[transition-state theory on rev-vdW-DF2//r2SCAN+rVV10] bare Cu(111) surface, reaction HfCl4 → HfCl4* (between the inhibitors) at a full inhibitor layer of p-toluidine (bound by toluidine → C7H8N* + ½ H2; 4.0 per nm²), less one molecule per cell,, 1.48 nm² cell, gas at 10 Pa (remark: not checked against measurements; from a constrained structure, not a true saddle; the inhibitors move aside, over an unknown barrier; the top may be a constrained point on the way into the layer; with estimated vibrations): log10 of the net turnover frequency in s⁻¹ at 150 °C, neglecting competing reactions = -3.4, log10 of the net turnover frequency in s⁻¹ at 250 °C, neglecting competing reactions = -2.7, log10 of the net turnover frequency in s⁻¹ at 350 °C, neglecting competing reactions = -2.2
[transition-state theory on HSE06-D3(BJ)//r2SCAN+rVV10] aminated monoclinic HfO2(001), with 3.8 bridging NH2 and 3.8 bridging OH per nm², reaction O-H* + MoF6 → O-MoF5* + HF, 1.06 nm² cell, gas at 10 Pa (remark: r2SCAN+rVV10 missed its lab check on sticking probabilities; a lower path may exist; includes a surface proton's move; the slab has a lower form): log10 of the net turnover frequency in s⁻¹ at 150 °C, neglecting competing reactions = 3.4, log10 of the net turnover frequency in s⁻¹ at 250 °C, neglecting competing reactions = 3.5, log10 of the net turnover frequency in s⁻¹ at 350 °C, neglecting competing reactions = 2.9, log10 of the net turnover frequency in s⁻¹ at 450 °C, neglecting competing reactions = 2.5
[transition-state theory on rev-vdW-DF2//r2SCAN+rVV10] (101) surface of α-cristobalite SiO2 with an areal chlorine density of 4.9 nm⁻², reaction Cl* + Hf(MeCp)2Me(OMe) → OMe* + Hf(MeCp)2MeCl (Hf(MeCp)2Me(OMe) = methoxo(methyl)bis(methylcyclopentadienyl)hafnium), 1.63 nm² cell, gas at 10 Pa (remark: this method missed its lab check on sticking probabilities; a higher saddle may lie on the way; an unconfirmed saddle; from a constrained structure, not a true saddle): log10 of the net turnover frequency in s⁻¹ at 150 °C, neglecting competing reactions = -9.7, log10 of the net turnover frequency in s⁻¹ at 250 °C, neglecting competing reactions = -8.7, log10 of the net turnover frequency in s⁻¹ at 350 °C, neglecting competing reactions = -7.9, log10 of the net turnover frequency in s⁻¹ at 450 °C, neglecting competing reactions = -7.4
[transition-state theory on optB88-vdW//r2SCAN+rVV10] bare Ru(0001), reaction Ta(NtBu)(NMe2)3 → C10H26N4Ta* + H* (by C-H scission; Ta(NtBu)(NMe2)3 = (tert-butylimido)tris(dimethylamido)tantalum) at a full inhibitor layer of butanethiol (bound by BuSH → C4H9S* + ½ H2; 5.7 per nm²), less one molecule per cell,, 1.57 nm² cell, gas at 10 Pa (remark: not checked against measurements; an unconfirmed saddle; assumes that the H is carried off; with estimated vibrations): log10 of the net turnover frequency in s⁻¹ at 150 °C, neglecting competing reactions = -22.6, log10 of the net turnover frequency in s⁻¹ at 250 °C, neglecting competing reactions = -19.6, log10 of the net turnover frequency in s⁻¹ at 350 °C, neglecting competing reactions = -17.6
[transition-state theory on optB88-vdW//r2SCAN+rVV10] bare W(110), reaction [C4H7O]* + MoF6 → F* + [C4H7O]MoF5* at a full inhibitor layer of butanal (bound by butanal → C4H7O* + ½ H2; 4.0 per nm²), 1.48 nm² cell, gas at 10 Pa (remark: not checked against measurements; from a constrained structure, not a true saddle; the adsorbed precursor is ionized, so this holds only at about one per cell; the product can fall back, so it assumes a further step that takes 1 s; the top may be a constrained point on the way into the layer; with estimated vibrations): log10 of the net turnover frequency in s⁻¹ at 250 °C, neglecting competing reactions = -0.3, log10 of the net turnover frequency in s⁻¹ at 400 °C, neglecting competing reactions = -3.0, log10 of the net turnover frequency in s⁻¹ at 550 °C, neglecting competing reactions = -4.8
[transition-state theory on optB88-vdW//r2SCAN+rVV10] TiN (100), bare, reaction RuCpEt(CO)2 → Ru(C5H5)(CO)2* + Et* (RuCpEt(CO)2 = dicarbonyl(cyclopentadienyl)(ethyl)ruthenium) at a full inhibitor layer of aniline (bound by aniline → C6H6N* + ½ H2; 4.5 per nm²), less one molecule per cell,, 1.78 nm² cell, gas at 10 Pa (remark: not checked against measurements; the product can fall back, so it assumes a further step that takes 1 s; with estimated vibrations): log10 of the net turnover frequency in s⁻¹ at 150 °C, neglecting competing reactions = -14.7, log10 of the net turnover frequency in s⁻¹ at 250 °C, neglecting competing reactions = -14.7, log10 of the net turnover frequency in s⁻¹ at 350 °C, neglecting competing reactions = -14.7
[transition-state theory on HSE06-D3(BJ)//r2SCAN+rVV10] amorphous Al2O3 with 7.2 F per nm², reaction Hf(NMe2)4 → Hf(NMe2)3* + NMe2* (Hf(NMe2)4 = tetrakis(dimethylamido)hafnium) at a full inhibitor layer of aniline (bound by aniline → aniline*; 0.9 per nm²), 1.11 nm² cell, gas at 10 Pa (remark: not checked against measurements; from a constrained structure, not a true saddle; in the adsorbed product the ligand only bridges to the surface; no saddle was found; one patch of a glass that a learned potential made; the product can fall back, so it assumes a further step that takes 1 s; the slab has a lower form; with estimated vibrations): log10 of the net turnover frequency in s⁻¹ at 150 °C, neglecting competing reactions = 3.8, log10 of the net turnover frequency in s⁻¹ at 250 °C, neglecting competing reactions = 0.3, log10 of the net turnover frequency in s⁻¹ at 350 °C, neglecting competing reactions = -2.6